Ge2O6Zr(11-20) slab (P-31m), 9.8 Å thin film; HSE06; theoretical VBM–CBM gap 5.42 eV
ordered Sc0.4In0.2Ga0.4N (R-3m), neutral Sc vacancy (V_Sc), 40-atom host supercell; r²SCAN; cell spin magnetic moment 2.993 μB; maximum atom-resolved spin moment 0.234 μB
Hf5ZrSn2Ge (Amm2); SevenNet-0 (machine-learned potential); formation enthalpy -0.48 eV atom⁻¹
SrTiF6 (strontium hexafluorotitanate) (R-3m), (11-20) face, 7.2 Å thin film; HISS; theoretical direct band gap 8.154 eV
AlO6Sc3 (C2/m), neutral antisite Al on the Sc sublattice (Al_Sc) (6-fold site), vs. pure elements, 40 atoms/cell; LDA (remark: doubtful: it includes the strain energy of another functional's geometry); formation energy E_f 1.53 eV
V3Mo2Ru (P4/mmm); optB88-vdW; electronic DOS in a window of about ±0.2 eV centered on the Fermi energy 0.739 states/eV per atom
monoclinic indium vanadate (C2/m); HSE06; theoretical largest gap near EF 4.674 eV; theoretical ε(lowest unoccupied) − ε(highest occupied) 4.674 eV
NbMoCo8Al2 (P3m1); PBEsol+DMFT; largest local d moment surviving at long times in the paramagnet 0.528 μB; maximum equal-time d-shell moment 1.822 μB
Ag2BGaS4(100) slab (I-4), 11.0 Å thin film; PBEsol; theoretical VBM–CBM gap 0.90 eV
CoMn2Ni5 (P4/mmm), Mo substituting for Mn (Mo_Mn) (next to 12 Ni), 1 in every 8 substituted; PBEsol; electronic DOS in a window of about ±0.4 eV centered on the Fermi energy 1.165 states/eV per atom; spin polarization ratio near the Fermi energy 18.04 %; cell spin magnetic moment 31.84 μB; maximum atom-resolved spin moment 3.136 μB
ordered Ca3Mo0.5W0.5O6 (R-3); LDA (remark: doubtful: it includes the strain energy of another functional's geometry); mixing energy relative to Ca3MoO6 and Ca3WO6 in the R-3 structure 1.230 meV per atom
Ag2Ca (Imma), Hf substituting for Ca (Hf_Ca), 1 in every 8 substituted; LDA (remark: doubtful: it includes the strain energy of another functional's geometry); substitutional energy 1.77 eV
YPd7Si2 (I4/mmm), (100) surface, 4.0 Å film; SevenNet-l3i5 (machine-learned potential); surface formation energy 1.27 J m⁻²
Sc3Ir2In3 (P-62m), neutral Sc-on-Ir antisite, 24-atom cell; MS-PBEl; electronic DOS in a window of about ±0.4 eV centered on the Fermi energy 0.583 states/eV per atom
VNi2Zn (P4/mmm), (110) surface, 9.0 Å film; LDA; work function φ 4.81 eV
RhTiZn (P-3m1), Hf substituting for Ti (Hf_Ti), 1 in every 12 substituted; r2SCAN+D3(BJ)-ATM; substitutional energy 0.06 eV